Calculated properties

With PET-MAD-S 1.6 (machine-learned potential), we obtain for ordered Al0.75Ga0.25N (P-43m) an alloy formation enthalpy from the F-43m parent compounds GaN and AlN of -2.558 meV per atom.

With DFT (r2SCAN), we obtain for Al2GeSiO7 (Cm) a cell parameter a of 6.348 Å, a unit cell dimension b of 7.811 Å, a c lattice constant of 4.915 Å, a calculated density of 3.861 g cm⁻³, an average distance from each atom to its closest neighbor of 1.696 Å and a lattice angle β of the conventional cell of 109.8 degrees.

With DFT (LDA), we obtain for a neutral Li interstitial in Sc2InN3 (P-3m1) (48-atom cell, from the pure elements) (remark: doubtful: it includes the strain energy of another functional's geometry) an E_f of 1.67 eV.

With DFT-PBEsol, we obtain for GaIn3SbP3 (R3m) a calculated density of 5.008 g cm⁻³, an average distance from each atom to its closest neighbor of 2.491 Å, a cell parameter a of 8.365 Å, a c lattice constant of 10.32 Å, an average distance from P to its 4 nearest neighbors of 2.530 Å and an average distance from Sb to its 4 nearest neighbors of 2.694 Å.

With AM05, we obtain for a neutral germanium vacancy (site 1 of 2) in Pt2Ge (P31m) (27-atom cell, Pt-rich) (remark: doubtful: it includes the strain energy of another functional's geometry) an E_f of 1.91 eV.

With PET-OMAD-S (machine-learned potential), we obtain for the (100) surface of In3Al2As5 (Imm2) (6.3 Å film) a surface energy of 0.63 J/m2.

With PET-MAD-S 1.6 (machine-learned potential), we obtain for Cu2AgPt (Pmm2) a modulus of rigidity (Hill average) of 44.86 GPa, a Hill-averaged Young's modulus of 121.7 GPa, a Poisson's ratio (Voigt–Reuss–Hill average) of 0.356, a longitudinal wave velocity of the polycrystalline aggregate of 3.978 km/s, a polycrystalline transverse sound velocity of 1.880 km/s and a Debye temperature derived from elastic moduli of 260.9 K.

With PET-OMAD-S (machine-learned potential), we obtain for InAlPAs (Pm) a formation energy of -0.33 eV/atom.

With DFT-PBEsol, we obtain for a neutral In-on-Sb antisite in InAlNSb (P3m1) (36-atom cell) a density of states within about 0.4 eV of the Fermi energy of 0.227 states/eV per atom.

Calculations on MoWO5 (Amm2) with DFT (r2SCAN) (remark: doubtful: it includes the strain energy of another functional's geometry) yield a formation energy of -2.15 eV/atom.

With MEAM (force field), we obtain for PdFe (R-3m) (remark: without LO-TO splitting) an ω_max(Γ) of 172 cm^-1.

With DFT-PBEsol, we obtain for NiPd2PtSi4 (Pm) a density of states within about 0.4 eV of the Fermi energy of 0.281 states/eV per atom.

With DFT-PBEsol, we obtain for a (100)-oriented slab of ordered Ga0.25Al0.75 (about 13 Å thick ({211} on the underlying cubic axes), with Ge for the outermost Ga) (remark: doubtful: the k-mesh, or the interpolation on it, may be too coarse) a density of states within about 0.2 eV of the Fermi energy of 0.372 states/eV per atom.

Calculations on a neutral selenium vacancy in cubic PdSe2 (24-atom cell, Pd-rich) with DFT-PBE yield an E_f of 0.58 eV.

With DFT (r2SCAN), we obtain for the (11-20) surface of Si3GeSn2 (P3m1) (6.1 Å film, hydrogen-capped) a surface energy γ relative to the bulk crystal and gas-phase H2 of 0.046 J/m2.

Calculations on ZrHfS3Te (Cm) with r2SCAN+D3(BJ) yield a formation energy of -1.66 eV/atom.